SrPdP (space group P63/mmc) / HSE06 / electronic DOS in a window of about ±0.2 eV centered on the Fermi energy 0.284 states/eV per atom
BaPtIrGa2 intermetallic (space group I-4m2) / optB88-vdW / electronic DOS in a window of about ±0.2 eV centered on the Fermi energy 0.420 states/eV per atom
HfTaSi2C4 (space group P3m1) / r2SCAN / electronic DOS in a window of about ±0.2 eV centered on the Fermi energy 0.357 states/eV per atom
magnesium rhodium copper oxide (Mg2RhCuO6) (space group R3), +1% uniaxial strain along [11-20] / r2SCAN (remark: doubtful: the average over energy may be far from the value at the Fermi level itself, and can even change the other way) / electronic DOS in a window of about ±0.2 eV centered on the Fermi energy 0.556 states/eV per atom
Fe2IrCo2NiGa2 (space group P-4m2) / vdW-DF-cx / electronic DOS in a window of about ±0.2 eV centered on the Fermi energy 0.581 states/eV per atom / spin polarization P close to the Fermi level -40.06 % / maximum site-projected spin moment 2.798 μB
uranium iridium boride (UIr3B2) (space group P6/mmm), +1.5% uniaxial strain along [0001], other dimensions held / PBEsol+SOC / electronic DOS in a window of about ±0.2 eV centered on the Fermi energy 1.008 states/eV per atom / maximum site-projected spin moment 1.568 μB / highest atom-resolved orbital moment mL in absolute value 1.596 μB
ZrTiSe2Te2 (space group P3m1), at 3 GPa / r2SCAN+D3(BJ) / electronic DOS in a window of about ±0.2 eV centered on the Fermi energy 0.289 states/eV per atom
YbPt5 (space group P6/mmm), +2.4% uniaxial strain along [0001] / AM05 (remark: doubtful: the average over energy may be far from the value at the Fermi level itself, and can even change the other way) / electronic DOS in a window of about ±0.2 eV centered on the Fermi energy 3.700 states/eV per atom